Relaxed structures from a DFT study of interstitial O near the interface of amorphous HfO2 on amorphous Al2O3

They can include metastable forms and reference structures, such as a clean host or a free molecule. Learned potentials proposed many of the starting structures, and made any amorphous part.

A periodic cell (Al52Hf40O159), relaxed in r2SCAN:
251
Lattice="11 0 0 0 11 0 0 0 23.3476" pbc="T T T"
Al 7.727 5.734 0.034
O 0.789 4.682 0.075
Hf 10.981 6.724 0.142
O 2.528 0.528 0.246
Hf 4.825 2.327 0.434
Hf 1.414 9.846 0.393
O 9.748 3.083 0.547
O 3.841 5.636 0.542
O 6.915 7.214 0.684
Hf 8.25 1.803 0.804
Hf 4.55 10.141 1.012
O 9.784 8.13 1.177
Hf 7.944 8.93 1.158
O 1.312 7.994 1.369
O 4.357 7.974 1.381
O 8.511 10.921 1.475
O 1.21 2.263 1.576
O 7.513 4.986 1.647
O 5.108 3.776 1.938
Hf 5.395 5.869 1.919
O 4.438 1.121 1.979
O 6.205 9.839 2.013
Hf 0.084 3.929 2.143
O 10.32 5.822 2.113
O 0.548 10.842 2.057
O 2.937 10.022 2.252
O 7.087 1.769 2.578
Hf 2.368 1.014 2.721
Hf 2.886 8.043 3.029
O 1.682 4.405 3.082
Hf 10.645 7.953 3.08
O 8.356 8.985 3.224
O 0.304 9.97 3.188
O 3.926 6.348 3.327
Hf 8.382 5.223 3.428
O 9.591 3.499 3.513
Hf 7.388 10.917 3.466
O 6.595 6.446 3.561
Hf 5.396 2.698 3.699
O 1.345 7.041 3.78
O 3.593 1.89 4.149
O 9.378 6.867 4.246
O 1.326 1.019 4.436
O 7.128 3.916 4.379
O 9.048 0.53 4.467
O 4.555 4.3 4.584
Hf 2.593 5.238 4.619
O 3.349 8.875 4.717
Hf 7.459 7.926 4.8
O 6.481 9.794 4.946
O 10.779 8.851 5.043
O 6.543 1.503 5.092
Hf 8.526 2.474 5.072
Hf 10.883 10.873 5.257
O 1.979 3.546 5.603
Hf 5.683 5.569 5.715
O 7.712 6.008 5.807
O 5.719 7.594 5.87
O 4.223 0.307 6.103
Hf 2.631 1.623 6.08
O 10.007 4.979 6.102
O 1.28 6 6.112
Hf 4.658 9.318 6.075
O 10.328 2.052 6.16
Hf 10.5 7.115 6.155
O 8.588 8.471 6.317
O 3.771 5.953 6.436
O 1.441 10.911 6.704
O 8.077 3.113 6.911
O 4.409 2.84 7.011
Hf 0.622 4.078 6.996
Hf 5.7 1.256 7.192
O 9.927 10.56 7.292
O 0.911 8.145 7.375
O 7.764 0.791 7.497
Hf 8.402 5.034 7.514
O 6.249 5.004 7.584
Hf 7.928 9.809 7.562
Hf 2.515 6.907 7.737
O 5.875 10.129 7.744
O 1.6 2.348 7.816
O 3.669 8.684 7.822
O 9.609 6.801 7.918
Hf 9.488 1.723 8.041
Hf 0.644 9.924 8.304
O 10.064 3.752 8.415
O 1.487 5.254 8.431
O 3.873 0.787 8.682
Hf 4.889 3.99 8.686
O 6.027 2.312 8.966
O 10.981 0.751 9.342
O 4.09 5.873 9.296
O 8.389 9.224 9.357
Hf 4.274 9.913 9.415
Hf 2.21 1.626 9.619
O 8.347 5.412 9.566
O 3.163 3.484 9.701
O 2.115 10.317 9.718
O 2.191 7.264 9.938
Hf 9.433 7.294 9.877
O 10.973 8.667 9.896
O 8.885 2.118 9.973
O 5.781 8.419 10.006
Hf 2.143 5.183 10.324
Hf 9.56 3.991 10.509
O 5.821 10.9 10.468
O 0.756 3.724 10.553
O 5.587 3.95 10.806
Hf 5.588 1.845 10.903
Hf 4.52 7.106 10.86
O 10.536 6.007 10.998
Hf 7.238 9.569 11.054
O 3.614 8.922 11.215
Hf 10.168 0.804 11.275
O 3.698 1.47 11.257
Hf 1.495 8.863 11.323
O 8.36 7.832 11.491
O 1.261 1.403 11.585
O 8.226 0.242 11.767
O 8.231 4.383 12.048
O 3.203 5.921 12.011
O 6.124 6.461 12.016
O 10.138 2.649 12.127
Al 6.502 4.72 12.053
O 10.96 10.078 12.095
Al 0.844 3.126 12.227
Al 2.723 1.178 12.733
O 6.461 2.05 12.712
Al 10.732 6.24 12.76
O 1.1 7.423 12.814
Al 7.463 7.296 12.965
O 6.815 9.062 12.989
O 0.635 4.741 13.08
O 2.111 10.433 13.217
Al 8.11 1.294 13.329
O 2.227 2.88 13.352
O 9.052 6.298 13.548
Al 2.719 6.595 13.614
O 4.238 0.615 13.652
O 9.802 0.687 13.69
O 6.559 4.561 13.846
Al 0.323 10.638 13.858
Al 8.35 4.501 13.96
O 3.522 8.178 13.991
Al 5.615 1.514 14.205
O 8.611 2.771 14.305
Al 3.558 9.997 14.266
O 7.009 0.44 14.533
O 4.347 5.842 14.484
Al 1.511 4.069 14.659
O 6.728 7.271 14.723
Al 6.814 9.677 14.657
O 0.857 1.177 14.875
Al 10.21 2.085 14.903
Al 4.873 7.508 15.009
Al 5.36 4.581 15.116
O 1.921 5.826 15.055
O 10.808 9.603 15.195
O 10.821 3.784 15.321
O 5.16 9.475 15.301
O 5.207 2.774 15.392
O 8.212 9.142 15.601
O 8.402 5.17 15.775
O 3.051 10.796 15.786
Al 8.19 7.263 15.856
Al 2.172 1.335 16.04
O 2.391 3.189 15.979
O 9.962 7.046 16.174
O 9.658 1.187 16.324
Al 9.31 10.39 16.325
Al 10.228 5.152 16.407
Al 0.031 8.424 16.485
O 4.277 7.334 16.675
Al 2.261 6.252 16.788
O 5.835 4.854 16.862
Al 4.326 10.3 17.007
O 1.609 7.917 17.137
Al 5.491 2.388 17.168
O 5.283 0.716 17.337
Al 7.622 4.611 17.303
O 0.706 5.495 17.326
O 7.241 2.811 17.372
O 7.325 7.146 17.444
Al 8.525 1.631 17.562
O 10.339 9.681 17.616
O 8.002 10.958 17.577
O 2.452 1.564 17.755
Al 2.516 3.401 17.774
Al 5.593 7.617 17.791
O 9.565 4.318 17.895
O 3.175 5.176 17.88
O 5.504 9.33 18.043
O 2.939 10.104 18.218
O 4.386 3.164 18.411
Al 4.885 4.966 18.429
Al 2.09 8.685 18.655
Al 6.874 10.244 18.681
O 1.137 3.567 18.939
Al 0.116 5.074 18.997
O 7.598 5.092 19.039
O 9.184 2.019 19.131
O 5.308 6.569 19.15
Al 8.003 6.936 19.19
Al 10.681 10.382 19.221
Al 2.675 0.559 19.263
O 9.745 6.758 19.269
O 7.678 8.83 19.451
O 0.838 0.647 19.576
Al 8.819 3.815 19.557
O 0.648 8.973 19.646
O 3.055 7.994 19.932
O 1.115 6.264 19.954
O 6.731 0.462 20.055
Al 0.953 2.337 20.186
O 2.715 2.066 20.32
O 5.353 4.434 20.262
Al 10.91 7.513 20.296
O 9.389 10.707 20.348
Al 8.308 1.255 20.527
Al 3.941 3.282 20.456
O 10.236 4.255 20.546
O 3.801 10.749 20.525
O 7.843 3.01 20.826
Al 2.666 6.432 20.773
Al 5.756 6.09 20.936
O 7.307 6.956 20.945
O 2.99 4.695 21.142
Al 4.003 9.002 21.067
Al 5.341 0.349 21.232
Al 7.247 8.693 21.156
O 5.688 9.423 21.399
O 5.067 2.279 21.457
Al 6.418 3.503 21.616
O 4.419 7.064 21.659
O 0.527 2.508 21.923
O 10.668 7.882 21.961
Al 9.482 10.478 22.093
O 8.573 0.988 22.302
Al 10.37 3.947 22.37
O 6.396 5.101 22.388
O 2.033 6.643 22.503
O 8.238 9.287 22.48
O 0.077 10.621 22.657
O 9.383 5.506 22.814
O 3.233 9.093 22.768
Al 2.57 4.817 22.925
O 5.356 0.399 23.028
Al 1.641 2.004 23.213
O 3.049 3.11 23.195
O 6.729 2.749 23.283
Al 3.579 7.306 23.251

A periodic cell (Al52Hf40O159, charge +2, net moment 2 μB), relaxed in HSE06:
251
Lattice="11 0 0 0 11 0 0 0 23.3476" pbc="T T T"
O 6.58 2.48 0.04
Hf 0.088 6.71 0.035
O 0.688 4.568 0.059
O 7.237 7.684 0.078
O 9.436 3.465 0.421
O 3.631 5.311 0.538
Hf 5.127 9.392 0.459
Hf 4.59 2.105 0.582
Hf 1.621 9.68 0.613
Hf 8.305 1.821 0.814
O 1.889 7.57 1.092
O 10.392 8.429 1.143
Hf 8.403 9.042 1.081
O 1.994 0.624 1.232
O 10.761 2.008 1.153
O 4.585 7.507 1.175
O 7.427 5.409 1.471
O 8.748 10.991 1.515
O 3.53 9.743 1.679
O 6.535 9.796 1.745
Hf 5.28 5.642 1.898
O 5.076 3.656 1.961
Hf 10.877 3.939 1.961
O 10.28 5.906 2.023
O 4.636 1.125 2.281
O 1.802 3.193 2.587
O 7.293 1.812 2.705
O 1.299 9.505 2.664
Hf 3.035 8.044 2.844
O 1.745 4.461 2.902
Hf 2.876 0.261 3.144
Hf 10.853 8.043 3.17
O 8.558 8.97 3.16
Hf 8.361 5.381 3.287
Hf 7.519 10.897 3.348
O 9.544 3.629 3.43
O 3.966 6.343 3.378
O 6.593 6.494 3.529
Hf 5.37 2.637 3.759
O 1.511 7.007 3.753
O 9.453 6.907 4.242
O 3.624 1.817 4.32
O 7.143 4.045 4.304
O 3.528 9.482 4.257
O 1.377 0.812 4.413
O 9.045 0.559 4.496
O 4.548 4.3 4.617
Hf 7.474 7.994 4.737
O 6.47 9.844 4.734
Hf 2.673 5.391 4.802
O 10.87 9.043 4.933
Hf 8.457 2.539 5.01
O 6.515 1.647 5.23
Hf 10.866 0.058 5.443
O 1.892 3.654 5.515
Hf 5.734 5.635 5.639
O 5.659 7.681 5.719
O 7.706 6.169 5.837
Hf 4.685 9.438 5.988
O 10.316 2.092 6.125
O 1.274 6.149 6.148
O 4.176 0.359 6.215
Hf 2.641 1.736 6.18
O 10.021 5.159 6.194
Hf 10.428 7.253 6.202
O 8.615 8.657 6.208
O 3.762 6.072 6.386
O 1.425 0.067 6.848
O 8.131 3.201 6.863
Hf 0.614 4.195 7.033
O 4.336 2.887 7.065
Hf 5.684 1.321 7.256
O 0.867 8.261 7.393
O 9.921 10.653 7.368
O 6.225 5.041 7.512
Hf 8.385 5.125 7.528
O 7.745 0.855 7.61
Hf 7.958 9.879 7.6
O 5.909 10.143 7.592
O 3.65 8.784 7.711
O 1.585 2.506 7.841
Hf 2.48 7.036 7.786
O 9.487 6.986 7.928
Hf 9.467 1.826 8.063
O 10.056 3.836 8.419
O 1.486 5.349 8.443
Hf 0.626 10.012 8.421
O 3.872 0.851 8.737
Hf 4.889 4.077 8.714
O 6.025 2.405 8.977
O 4.094 5.95 9.3
O 10.992 0.848 9.372
O 8.37 9.283 9.396
Hf 4.237 9.953 9.419
O 8.354 5.478 9.564
Hf 2.188 1.722 9.668
O 3.167 3.564 9.711
O 2.12 10.377 9.766
O 2.204 7.351 9.913
Hf 9.416 7.36 9.924
O 8.894 2.185 9.98
O 5.743 8.485 9.975
O 10.97 8.723 9.951
Hf 2.143 5.248 10.341
O 5.796 10.953 10.421
Hf 9.562 4.053 10.534
O 0.788 3.755 10.562
O 5.568 4.004 10.812
Hf 5.549 1.895 10.908
Hf 4.523 7.169 10.889
O 10.535 6.044 11.008
Hf 7.199 9.621 11.081
O 3.613 8.979 11.234
Hf 10.139 0.867 11.316
O 3.66 1.546 11.285
Hf 1.489 8.93 11.408
O 8.344 7.894 11.517
O 1.24 1.437 11.603
O 8.186 0.294 11.761
O 8.207 4.411 12.034
O 3.193 5.981 12.009
O 6.127 6.514 12.011
O 10.133 2.719 12.126
Al 6.49 4.77 12.053
O 10.936 10.128 12.112
Al 0.838 3.164 12.245
O 6.405 2.063 12.715
Al 2.693 1.196 12.755
Al 10.73 6.262 12.78
O 1.089 7.452 12.831
Al 7.46 7.328 12.994
O 6.787 9.09 13.004
O 0.645 4.773 13.082
O 2.077 10.437 13.214
Al 8.056 1.32 13.341
O 2.183 2.873 13.393
O 9.044 6.304 13.538
Al 2.727 6.6 13.648
O 4.198 0.616 13.657
O 9.774 0.736 13.66
O 6.542 4.607 13.831
Al 0.278 10.663 13.882
Al 8.329 4.522 13.953
O 3.512 8.192 14.017
Al 5.567 1.522 14.216
O 8.564 2.79 14.298
Al 3.525 10.003 14.278
O 6.969 0.455 14.532
O 4.336 5.883 14.504
Al 1.472 4.052 14.681
O 6.725 7.297 14.743
Al 6.792 9.694 14.675
O 0.791 1.161 14.929
Al 10.145 2.081 14.929
Al 5.354 4.615 15.107
O 1.913 5.797 15.06
Al 4.869 7.537 15.054
O 10.756 9.594 15.177
O 10.767 3.777 15.297
O 5.148 9.489 15.327
O 5.163 2.821 15.353
O 8.174 9.155 15.631
O 8.358 5.181 15.774
O 3.018 10.772 15.787
Al 8.163 7.278 15.905
Al 2.149 1.306 16.047
O 2.34 3.167 16.002
O 9.941 7.031 16.164
O 9.52 1.153 16.319
Al 10.166 5.134 16.39
Al 0.019 8.403 16.444
Al 9.271 10.36 16.366
O 4.345 7.376 16.73
Al 2.176 6.176 16.797
O 5.82 4.847 16.862
Al 4.372 10.272 16.984
Al 5.439 2.41 17.115
O 1.589 7.856 17.087
O 5.222 0.751 17.227
Al 7.609 4.568 17.294
O 0.656 5.406 17.305
O 7.184 2.785 17.351
O 7.35 7.197 17.517
Al 8.412 1.565 17.599
O 10.341 9.642 17.593
O 8.006 10.868 17.746
O 2.445 1.524 17.754
Al 2.483 3.364 17.782
O 9.503 4.292 17.877
O 3.153 5.172 17.904
Al 5.628 7.648 17.859
O 5.568 9.365 18.13
O 2.98 10.019 18.176
O 4.354 3.157 18.405
Al 4.885 4.97 18.423
Al 2.136 8.593 18.597
Al 6.963 10.108 18.914
O 1.117 3.499 18.965
Al 0.055 4.995 18.967
O 7.544 5.055 19.028
Al 2.707 0.454 19.205
O 9.038 2.032 19.155
O 5.368 6.547 19.196
Al 10.731 10.33 19.167
O 9.707 6.768 19.301
Al 7.97 6.877 19.272
O 0.89 0.567 19.553
Al 8.717 3.789 19.568
O 0.699 8.923 19.577
O 7.613 8.694 19.765
O 1.094 6.19 19.853
O 3.08 7.838 19.853
Al 1.03 2.238 20.18
Al 10.951 7.482 20.25
O 6.739 0.351 20.27
O 2.777 1.912 20.292
O 5.343 4.363 20.266
O 9.51 10.767 20.329
Al 3.976 3.172 20.354
O 10.143 4.311 20.471
O 3.885 10.562 20.474
Al 8.316 1.246 20.605
Al 2.652 6.238 20.672
O 7.818 3.014 20.958
Al 5.698 5.974 20.962
Al 3.989 8.813 21.039
O 2.938 4.462 21.087
O 7.344 6.726 21.105
Al 5.223 0.391 21.273
O 5.018 2.221 21.48
Al 7.357 8.483 21.547
O 4.3 6.857 21.661
O 5.679 9.171 21.749
O 0.386 2.485 21.838
Al 6.359 3.401 21.774
O 10.816 7.962 21.92
Al 9.834 10.624 22.039
Al 10.308 4.008 22.212
O 8.815 1.065 22.345
O 1.907 6.342 22.316
O 8.569 9.477 22.441
O 6.272 5.02 22.505
O 9.427 5.663 22.69
O 3.152 8.899 22.66
Al 2.449 4.467 22.833
O 0.439 10.869 22.754
O 4.939 0.27 23.046
Al 7.698 5.961 23.052
Al 1.111 1.597 23.29
O 2.694 2.715 23.298
Al 3.3 7.011 23.259

A periodic cell (Al52Hf40O159, charge +2), relaxed in HSE06:
251
Lattice="11 0 0 0 11 0 0 0 23.3476" pbc="T T T"
Hf 0.1 6.699 0.046
O 6.445 2.534 0.06
O 0.696 4.555 0.135
O 7.281 7.708 0.085
Hf 5.219 9.284 0.432
O 9.483 3.325 0.526
O 3.658 5.28 0.518
Hf 4.516 1.97 0.624
Hf 1.698 9.641 0.567
Hf 8.173 1.916 0.795
O 2.414 0.533 0.976
O 4.647 7.426 1.145
O 1.943 7.549 1.096
O 10.452 8.497 1.112
Hf 8.458 9.097 1.062
O 8.713 0.075 1.479
O 7.399 5.384 1.525
O 0.474 2.047 1.63
O 3.671 9.637 1.716
O 6.573 9.775 1.739
Hf 5.25 5.549 1.881
O 4.974 3.556 2.008
O 10.335 6.048 2.049
Hf 10.972 4.111 2.132
O 4.691 1.035 2.4
O 0.105 0.97 2.46
O 1.397 9.54 2.603
O 7.266 1.857 2.744
Hf 3.07 7.996 2.853
Hf 2.943 0.15 3.089
O 1.574 4.397 3.1
Hf 10.854 8.073 3.128
O 8.59 9.01 3.138
Hf 7.486 10.925 3.297
Hf 8.277 5.394 3.393
O 3.951 6.267 3.36
O 9.49 3.712 3.505
O 6.517 6.543 3.523
O 0.939 0.961 3.62
Hf 5.255 2.587 3.815
O 1.507 7.116 3.784
O 9.466 6.952 4.239
O 7.013 4.04 4.296
O 3.517 9.486 4.296
O 3.384 1.686 4.372
O 8.974 0.582 4.512
O 4.446 4.231 4.646
Hf 2.536 5.254 4.616
Hf 7.465 8.023 4.702
O 6.459 9.862 4.696
O 10.854 9.131 4.877
Hf 8.418 2.569 4.984
O 6.496 1.67 5.257
Hf 10.806 0.112 5.372
Hf 5.647 5.658 5.587
O 1.971 3.585 5.692
O 7.696 6.106 5.696
O 5.705 7.72 5.773
Hf 4.714 9.472 5.991
O 10.297 2.12 6.085
O 1.251 6.099 6.099
Hf 10.454 7.26 6.146
O 4.338 0.415 6.226
O 10.006 5.165 6.175
O 8.611 8.644 6.184
O 3.741 6.124 6.329
Hf 2.835 1.839 6.439
O 1.478 0.161 6.525
O 8.097 3.216 6.859
Hf 0.608 4.228 7.03
O 4.464 2.946 7.111
Hf 5.834 1.35 7.268
O 0.93 8.288 7.289
O 10.004 10.635 7.271
O 6.222 5.117 7.48
Hf 8.372 5.147 7.476
O 7.848 0.853 7.616
Hf 8.006 9.873 7.582
O 5.978 10.17 7.615
Hf 2.524 7.02 7.693
O 3.646 8.845 7.71
O 1.496 2.487 7.928
O 9.51 7.007 7.883
Hf 9.549 1.853 8.057
Hf 0.705 10.015 8.33
O 10.048 3.87 8.411
O 1.491 5.398 8.433
O 3.768 0.911 8.643
Hf 4.981 4.13 8.764
O 6.072 2.41 9.028
O 10.968 0.798 9.349
O 4.127 5.982 9.305
O 8.387 9.295 9.385
Hf 4.227 10.01 9.401
O 8.354 5.514 9.53
Hf 2.167 1.786 9.727
O 3.212 3.598 9.667
O 2.122 10.415 9.731
O 0.007 8.761 9.825
O 2.253 7.377 9.926
Hf 9.425 7.376 9.883
O 8.924 2.21 9.961
O 5.729 8.528 9.972
Hf 2.184 5.273 10.316
O 5.78 10.995 10.398
Hf 9.556 4.082 10.523
O 0.842 3.755 10.557
O 5.581 4.026 10.842
Hf 4.496 7.227 10.889
Hf 5.568 1.921 10.953
O 10.536 6.067 10.988
Hf 7.193 9.638 11.058
O 3.605 9.051 11.224
Hf 10.126 0.878 11.303
O 3.663 1.571 11.289
Hf 1.488 8.944 11.365
O 8.353 7.915 11.486
O 1.225 1.442 11.623
O 8.167 0.328 11.744
O 8.205 4.442 12.023
O 3.203 5.987 12.009
O 6.12 6.557 12.008
O 10.132 2.746 12.1
Al 6.49 4.821 12.073
O 10.924 10.121 12.079
Al 0.832 3.19 12.253
Al 2.689 1.209 12.77
O 6.404 2.075 12.756
Al 10.732 6.285 12.767
O 1.094 7.47 12.803
Al 7.474 7.357 12.978
O 6.811 9.117 12.988
O 0.63 4.792 13.088
O 2.071 10.449 13.206
Al 8.054 1.327 13.349
O 2.179 2.892 13.395
O 9.046 6.329 13.531
O 9.782 0.748 13.637
Al 2.733 6.602 13.648
O 4.191 0.629 13.668
O 6.555 4.636 13.842
Al 0.277 10.662 13.865
Al 8.341 4.538 13.959
O 3.517 8.197 14.001
Al 5.567 1.514 14.255
O 8.577 2.802 14.286
Al 3.517 10.007 14.275
O 6.981 0.452 14.541
O 4.343 5.892 14.506
Al 1.471 4.057 14.695
O 6.736 7.328 14.734
Al 6.801 9.687 14.677
O 0.793 1.163 14.923
Al 10.152 2.087 14.928
Al 4.873 7.549 15.05
Al 5.362 4.628 15.119
O 1.916 5.801 15.065
O 10.759 9.6 15.171
O 10.767 3.783 15.306
O 5.147 9.495 15.313
O 5.162 2.841 15.357
O 8.184 9.161 15.64
O 8.366 5.185 15.784
O 3.001 10.755 15.792
Al 8.174 7.282 15.905
O 2.329 3.162 16.015
Al 2.142 1.297 16.059
O 9.952 7.035 16.172
O 9.521 1.167 16.317
Al 10.168 5.133 16.415
Al 0.024 8.416 16.445
Al 9.272 10.373 16.377
O 4.361 7.393 16.727
Al 2.161 6.168 16.812
O 5.823 4.854 16.875
Al 4.371 10.265 16.984
Al 5.434 2.417 17.119
O 1.59 7.855 17.09
O 5.217 0.755 17.166
O 7.181 2.788 17.344
Al 7.615 4.568 17.313
O 0.655 5.391 17.33
O 7.366 7.186 17.519
Al 8.419 1.582 17.607
O 10.352 9.659 17.597
O 8.017 10.881 17.745
O 2.438 1.516 17.766
Al 2.463 3.358 17.801
O 9.498 4.291 17.903
O 3.151 5.168 17.909
Al 5.643 7.645 17.858
O 5.587 9.366 18.13
O 2.987 10.019 18.189
O 4.353 3.152 18.419
Al 4.88 4.967 18.435
Al 2.137 8.591 18.602
Al 6.99 10.098 18.911
O 1.101 3.485 18.993
Al 0.038 4.983 19.009
O 7.539 5.049 19.049
Al 2.695 0.452 19.226
O 9.015 2.045 19.173
O 5.375 6.545 19.195
Al 10.726 10.331 19.189
O 9.73 6.712 19.319
Al 7.992 6.866 19.275
O 0.886 0.565 19.585
Al 8.706 3.791 19.627
O 0.692 8.914 19.575
O 7.685 8.697 19.74
O 1.103 6.175 19.865
O 3.079 7.825 19.851
Al 1.014 2.241 20.237
O 6.744 0.33 20.258
O 2.76 1.902 20.312
O 5.325 4.365 20.3
Al 10.965 7.467 20.259
Al 3.961 3.158 20.367
O 9.527 10.805 20.36
O 3.887 10.548 20.492
Al 8.289 1.256 20.616
O 10.145 4.249 20.557
Al 2.661 6.218 20.679
O 7.756 3.01 20.972
Al 5.727 5.982 20.965
Al 4.018 8.788 21.021
O 2.919 4.443 21.092
O 7.368 6.738 21.085
Al 5.242 0.368 21.275
O 5.004 2.18 21.456
Al 7.414 8.485 21.522
O 4.303 6.832 21.645
O 5.717 9.121 21.699
Al 6.292 3.418 21.781
O 0.427 2.447 21.937
O 10.841 7.949 21.923
Al 9.839 10.709 22.08
Al 10.282 3.943 22.346
O 1.917 6.318 22.329
O 8.772 1.105 22.354
O 8.603 9.502 22.423
O 6.294 5.049 22.516
O 3.208 8.866 22.654
O 9.432 5.648 22.76
Al 2.439 4.468 22.85
O 0.422 10.912 22.88
O 5.061 0.205 23.058
Al 7.712 5.953 23.127
Al 1.28 1.583 23.331
O 2.741 2.746 23.299
Al 3.334 6.975 23.256
